Calculated properties

## gaseous Mo(NtBu)(OH)2, name: (tert-butylimido)dihydroxomolybdenum
G0W0@ωB97X-D3(BJ)//ωB97X-D3(BJ) results
remark: not checked against measurements; a ground state's spin is unsure
binding energy of occupied level 1 (counted from the highest, with levels of like energy grouped): 6.8 eV
binding energy of occupied level 2 (counted from the highest, with levels of like energy grouped): 10.0 eV
binding energy of occupied level 3 (counted from the highest, with levels of like energy grouped): 11.8 eV
binding energy of occupied level 4 (counted from the highest, with levels of like energy grouped): 12.0 eV
binding energy of occupied level 5 (counted from the highest, with levels of like energy grouped): 12.4 eV
binding energy of occupied level 6 (counted from the highest, with levels of like energy grouped): 12.5 eV

## gaseous Ta(O)H, name: hydridooxotantalum
G0W0@ωB97X-D3(BJ)//ωB97X-D3(BJ) results
remark: not checked against measurements; a ground state's spin is unsure
binding energy of occupied level 1 (counted from the highest, with levels of like energy grouped): 7.8 eV
binding energy of occupied level 2 (counted from the highest, with levels of like energy grouped): 8.1 eV
binding energy of occupied level 3 (counted from the highest, with levels of like energy grouped): 11.1 eV
binding energy of occupied level 4 (counted from the highest, with levels of like energy grouped): 11.5 eV
binding energy of occupied level 5 (counted from the highest, with levels of like energy grouped): 12.2 eV
binding energy of occupied level 6 (counted from the highest, with levels of like energy grouped): 12.4 eV

## gaseous SnMe2(SiH3), name: dimethyl(silyl)tin
G0W0@ωB97X-D3(BJ)//ωB97X-D3(BJ) results
remark: not checked against measurements
binding energy of occupied level 1 (counted from the highest, with levels of like energy grouped): 7.5 eV
binding energy of occupied level 2 (counted from the highest, with levels of like energy grouped): 9.6 eV
binding energy of occupied level 3 (counted from the highest, with levels of like energy grouped): 9.9 eV
binding energy of occupied level 4 (counted from the highest, with levels of like energy grouped): 10.1 eV
binding energy of occupied level 5 (counted from the highest, with levels of like energy grouped): 10.3 eV
binding energy of occupied level 6 (counted from the highest, with levels of like energy grouped): 12.5 eV

## gaseous MoEtCl3, name: trichloro(ethyl)molybdenum
G0W0@ωB97X-D3(BJ)//ωB97X-D3(BJ) results
remark: not checked against measurements
binding energy of occupied level 1 (counted from the highest, with levels of like energy grouped): 8.7 eV
binding energy of occupied level 2 (counted from the highest, with levels of like energy grouped): 10.6 eV
binding energy of occupied level 3 (counted from the highest, with levels of like energy grouped): 10.9 eV
binding energy of occupied level 4 (counted from the highest, with levels of like energy grouped): 11.7 eV
binding energy of occupied level 5 (counted from the highest, with levels of like energy grouped): 11.9 eV
binding energy of occupied level 6 (counted from the highest, with levels of like energy grouped): 12.2 eV

## gaseous TaCl3(NEtMe), name: trichloro(ethylmethylamido)tantalum
G0W0@ωB97X-D3(BJ)//ωB97X-D3(BJ) results
remark: not checked against measurements
binding energy of occupied level 1 (counted from the highest, with levels of like energy grouped): 6.9 eV
binding energy of occupied level 2 (counted from the highest, with levels of like energy grouped): 9.6 eV
binding energy of occupied level 3 (counted from the highest, with levels of like energy grouped): 11.4 eV
binding energy of occupied level 4 (counted from the highest, with levels of like energy grouped): 11.6 eV
binding energy of occupied level 5 (counted from the highest, with levels of like energy grouped): 11.9 eV
binding energy of occupied level 6 (counted from the highest, with levels of like energy grouped): 12.3 eV

## gaseous Nb(NtBu)Cl, name: (tert-butylimido)chloroniobium
G0W0@ωB97X-D3(BJ)//ωB97X-D3(BJ) results
remark: not checked against measurements
binding energy of occupied level 1 (counted from the highest, with levels of like energy grouped): 7.2 eV
binding energy of occupied level 2 (counted from the highest, with levels of like energy grouped): 7.4 eV
binding energy of occupied level 3 (counted from the highest, with levels of like energy grouped): 9.6 eV
binding energy of occupied level 4 (counted from the highest, with levels of like energy grouped): 11.3 eV
binding energy of occupied level 5 (counted from the highest, with levels of like energy grouped): 12.2 eV
binding energy of occupied level 6 (counted from the highest, with levels of like energy grouped): 12.3 eV

## gaseous PtCl2(tmeda), name: dichloro(tetramethylethylenediamine)platinum
G0W0@ωB97X-D3(BJ)//ωB97X-D3(BJ) results
remark: not checked against measurements
binding energy of occupied level 1 (counted from the highest, with levels of like energy grouped): 8.0 eV
binding energy of occupied level 2 (counted from the highest, with levels of like energy grouped): 8.2 eV
binding energy of occupied level 3 (counted from the highest, with levels of like energy grouped): 8.3 eV
binding energy of occupied level 4 (counted from the highest, with levels of like energy grouped): 9.2 eV
binding energy of occupied level 5 (counted from the highest, with levels of like energy grouped): 10.4 eV
binding energy of occupied level 6 (counted from the highest, with levels of like energy grouped): 10.5 eV

## gaseous Mn(OAc), name: (acetato)manganese
G0W0@ωB97X-D3(BJ)//ωB97X-D3(BJ) results
remark: not checked against measurements
binding energy of occupied level 1 (counted from the highest, with levels of like energy grouped): 7.4 eV
binding energy of occupied level 2 (counted from the highest, with levels of like energy grouped): 10.4 eV
binding energy of occupied level 3 (counted from the highest, with levels of like energy grouped): 11.1 eV
binding energy of occupied level 4 (counted from the highest, with levels of like energy grouped): 11.8 eV
binding energy of occupied level 5 (counted from the highest, with levels of like energy grouped): 11.9 eV
binding energy of occupied level 6 (counted from the highest, with levels of like energy grouped): 13.0 eV